Computed values

trigonal Ga3InNSb3 in No. 156 by GAM => formation energy per atom 0.23 eV atom⁻¹